Calculations on the reaction AlCl3 → AlCl2* + Cl* at a full inhibitor layer of aniline (bound by aniline → C6H6N* + ½ H2; 2.7 per nm²), less one molecule per cell, on clean W(110) (cell footprint 1.48 nm²) with r²SCAN+rVV10 yield a q_Bader of the reacting W atom at the transition state of 0.16 e, a q_Bader of the reacting Al atom at the transition state of 1.86 e and a q_Bader of the reacting Cl atom at the transition state of -0.70 e.